Calculated properties

BiSbSeTe2, 2D sheet by PBEsol => lattice parameter along the a axis 4.217 Å, mean nearest-neighbour (NN) spacing 2.962 Å, geometric thickness (center to center of the outermost atoms) 7.299 Å
Al5N2Sb3 (Cm), on the lattice of Ga5N2Sb3 by r²SCAN => DOS within ~0.2 eV of EF 0.099 states/eV per atom
NbO6Sr2Ti (I4/m) by PBEsol => DOS within ~0.2 eV of EF 0.211 states/eV per atom
SrMoSe3 (Pm-3m) by HSE06 => DOS within ~0.2 eV of EF 0.550 states/eV per atom
Cu3HfMn2 (P4/mmm) by MACE-MPA-0 (machine-learned potential) => maximum phonon frequency at Γ (simulation cell) 218.4 cm^-1
Ge3VW4 (I4/mcm) by PET-OMAD-S (machine-learned potential) => G_VRH 109.1 GPa, polycrystalline Young's modulus (Hill) 283.1 GPa, elastic stiffness coefficient c11 407.2 GPa, elastic stiffness coefficient c12 177.0 GPa, elastic stiffness coefficient c13 144.1 GPa, elastic stiffness coefficient c33 364.8 GPa
Co6IrNi5 (Cmmm), +1.5% uniaxial strain along [001] by r²SCAN => magnetic moment 1.3 μB per atom
Ta3Y2S6 (R32) by PET-MAD-S 1.6 (machine-learned potential) => G_VRH 69.70 GPa, polycrystalline Young's modulus (Hill) 173.2 GPa, elastic stiffness coefficient c11 183.6 GPa, elastic stiffness coefficient c12 63.91 GPa, elastic stiffness coefficient c13 74.17 GPa, elastic stiffness coefficient c33 222.2 GPa
GaRhU (P-62m) by PET-OMat-S (machine-learned potential) => heat of formation -0.5 eV/atom
CaMnO3 (Cmcm) by PBEsol+SOC => magnetic moment 0.6 μB per atom
SrSb4O6Br2 (I4/mmm), -0.75% biaxial strain in the (001) plane by HSE06+D3 => lattice parameter along the a axis 3.752 Å, unit-cell parameter c 33.02 Å, ρ 5.935 g/cm3, mean nearest-neighbour (NN) spacing 2.314 Å, shortest Br nearest-neighbour distance 3.077 Å, longest Br bond length in the first coordination shell 4.230 Å
LiNbPtZn (F-43m) by PET-OMat-S (machine-learned potential) => cell volume per atom 15 Å³/atom
Nb2W7 (P-3m1) by r²SCAN (remark: doubtful) => DOS within ~0.2 eV of EF 0.350 states/eV per atom
Fe3MnNi12 (P4/mmm) by r²SCAN => elastic stiffness coefficient c13 162.9 GPa, elastic stiffness coefficient c33 300.6 GPa, elastic stiffness coefficient c44 151.9 GPa, highest spin moment of any atom 3.660 Bohr magnetons, Poisson's ratio (Hill) 0.275, longitudinal sound velocity vl (polycrystalline) 6.327 km/s
CsGeO6I (P312) by PBEsol (remark: without LO-TO splitting) => ω_max(Γ) 681 cm^-1
EuSeSnTe (I-4m2) by PBEsol => DOS within ~0.2 eV of EF 1.686 states/eV per atom, spin polarization near the Fermi level 95.85 %, highest spin moment of any atom 6.576 Bohr magnetons
Al3Cu2Zn (P4/mmm) by r²SCAN => ρ 5.429 g/cm3, mean nearest-neighbour (NN) spacing 2.619 Å, lattice parameter along the a axis 3.252 Å, unit-cell parameter c 7.907 Å, ⟨dNN⟩ (Zn site, 10-fold coordination) 2.660 Å
ordered TiSe1.5Te0.5 (P3m1) by rev-vdW-DF2 => heat of formation -0.9 eV/atom
KLiZnS2 (I-4m2) by PET-MAD-S 1.6 (machine-learned potential) => elastic stiffness coefficient c44 8.92 GPa, Poisson's ratio (Hill) 0.262, longitudinal sound velocity vl (polycrystalline) 4.430 km/s, polycrystalline transverse sound velocity 2.515 km/s, Debye temperature from elastic wave velocities 303.9 K
Al2MoTi3 (P-3m1) by EAM (force field) => cell volume per atom 18 Å³/atom
CoGe2NiSc (I-4m2) by PBEsol => DOS within ~0.2 eV of EF 0.706 states/eV per atom, spin polarization near the Fermi level 16.10 %, highest spin moment of any atom 0.582 Bohr magnetons
Ti3Ag2 (I4/mmm) by PBEsol => DOS within ~0.2 eV of EF 1.058 states/eV per atom, G_VRH 44.43 GPa, polycrystalline Young's modulus (Hill) 119.4 GPa, elastic stiffness coefficient c11 155.5 GPa, elastic stiffness coefficient c12 109.9 GPa, elastic stiffness coefficient c13 117.1 GPa
CrIr3 (Pm-3m), +2.25% shear strain between [110] and [001] by r²SCAN => DOS within ~0.2 eV of EF 0.678 states/eV per atom, ⟨vF⟩ 5.963 10⁵ m/s, spin polarization near the Fermi level 40.15 %, highest spin moment of any atom 2.462 Bohr magnetons, total energy per atom referenced to zero strain 5.793 meV per atom, shear stress component 5.919 GPa
Ru4CoPtAl6 (P4/mmm), -0.5% biaxial strain in the (001) plane by r²SCAN => cell volume per atom 13 Å³/atom